compound, symmetry, theory, result
chalcopyrite AgInS2, I-42d, HSE06, magnetic moment 0.00 μB per atom
Cu2CdSnTe3Se, Cm, r²SCAN+rVV10, lattice thermal conductivity in its best direction at 300 K by the Boltzmann equation in r2SCAN 4.54 W/(m K)
BiCu7O12, Im-3, r²SCAN+U, lowest optical vibration at Γ 54 cm⁻¹
GdPd2Al3, P6/mmm, r2SCAN, bulk modulus 121 GPa